DFT results

Q: What does HSE06 hybrid DFT give for the V-Co-Ir compound V₃CoIr₂ in C2/m, no. 12 (remark: doubtful: the cell and its end members may not have kept one structure)?
A: The energy of mixing from VIr and VCo in the P4/mmm structure is -13.88 meV/atom.

Q: What does r2SCAN meta-GGA give for WIrTiAl in F-43m?
A: The magnetic moment is 0.45 μB/atom.

Task: estimate the WC result for TaPd5 in Cmmm.
Answer: density of states within about 0.2 eV of the Fermi level 0.510 states/eV per atom

Task: estimate the r2SCAN meta-GGA result for zirconium tungsten carbide (Zr₂W₂C₃) in R3̄m, no. 166.
Answer: volume 12.7 Å³/atom

Q: What does LDA (VWN) give for the Mo-Rh-Zn compound MoRh₃Zn₂ in P4/mmm, no. 123?
A: The density of states within about 0.2 eV of the Fermi level is 0.628 states/eV per atom.

Q: What does HSE06+D3(BJ) give for GeSSe in Pmn2₁, no. 31?
A: The calculated smallest direct gap is 0.804 eV.

Q: What does HSE06+D3(BJ) give for NbIO₄F₂ in P1, no. 1?
A: The electron effective mass is 1.13 m_e.

Q: What does PET-OMAD-S (machine-learned potential) give for CsCl-type PdAl?
A: The shear modulus (Hill average) is 53.39 GPa, the Young's modulus (Hill average) is 143.5 GPa, the elastic constant C11 is 190.7 GPa, the elastic constant C12 is 134.9 GPa, the elastic constant C44 is 82.29 GPa and the Poisson's ratio (Hill average) is 0.344.

Q: What does HSE06 hybrid DFT give for Al2In2N2PAs in Pmm2 (+2% biaxial strain in the (100) plane, other dimensions held)?
A: The lowest optical phonon at the zone centre (negative if imaginary) is 85.58 cm⁻¹.

Task: estimate the GW (G0W0@HSE06) result for InAl₂As₂P in P3m1, no. 156.
Answer: calculated band gap 1.83 eV

Q: What does GAM give for magnesium cadmium zinc sulfide (MgCd₂ZnS₄) in R3m, no. 160?
A: The elastic constant C13 is 30.50 GPa, the elastic constant C33 is 92.23 GPa, the elastic constant C44 is 18.09 GPa, the Poisson's ratio (Hill average) is 0.318, the longitudinal speed of sound in a polycrystal is 4.564 km/s and the transverse speed of sound in a polycrystal is 2.357 km/s.

Task: estimate the HSE06 hybrid DFT result for the Sc-Co-In compound Sc₂CoIn in Cmmm, no. 65 (remark: doubtful: it relaxed to a cell whose proportions differ from the given one's by over 8%).
Answer: volume 19.5 Å³/atom